Simulation summary

A freestanding sheet of GeSb2SeTe3 in R3m, rhombohedral (1L) was studied in HSE (remark: doubtful), where its electron affinity equals 4.81 eV.
Within GGA-PBE, a freestanding sheet of WMoSe4 in Pmma, orthorhombic (1L) is found to have an electron affinity of 3.65 eV.
A (11-20)-cut slab of titanium monoxide (thickness ≈ 8 Å, Si substituted for the outermost Ti) was studied in rVV10, where its electron affinity equals 3.90 eV.
perovskite sodium magnesium fluoride (001) in Pnma, orthorhombic (10.7 Å thin film) was studied in HSE06@PBE, where its electron affinity equals 1.68 eV.
rocksalt zinc oxide (001) (14.9 Å thin film) was studied in PW91, where its electron affinity equals 4.28 eV. When ZnO (P63mc) is measured, the electron affinity is 4.35 eV (approximate).
A freestanding sheet of 4H-tin disulfide (2 monolayers) was studied in PBEsol+D3(BJ) (remark: doubtful), where its electron affinity equals 5.39 eV. Experiment gives SnS2 (P-3m1) an electron affinity of 4.16 eV (single crystal, 300 K, slight surface contamination, possible band bending, XPS and IPES).
Within GGA-PBEsol, NaInSe2 (11-20) in R-3m, rhombohedral (7.9 Å thin film) is found to have an electron affinity of 3.63 eV.
Within GGA-PBEsol, Mg4InSb (11-20) in R-3m, rhombohedral (4.8 Å thin film) is found to have an electron affinity of 3.35 eV.